Simulation summary

Calculations on electron carriers in monoclinic GeIrTe (P2_1/c) with HSE06+SOC yield a highest power factor over relaxation time (300 K) of 29 ×10¹⁰ W/(m K² s), a highest power factor over relaxation time (600 K) of 63 ×10¹⁰ W/(m K² s) and a highest power factor over relaxation time (900 K) of 81 ×10¹⁰ W/(m K² s).